r2SCAN+rVV10 predicts that an adsorbed Au monomer on ML 1T-ZrS2 (remark: may depend on the cell and k-mesh) has a nearest-neighbour distance to S at the saddle point for the most facile hop of 2.27 Å, a saddle-point height over the outermost atom of the clean surface, lowest-energy hopping path of 0.74 Å, an atoms-in-molecules (AIM) charge at the saddle point of the minimum-barrier hop of 0.12 e and a magnitude of the adatom's Hirshfeld magnetic moment (spin only) at the easiest hop's transition state of 0.00 μB.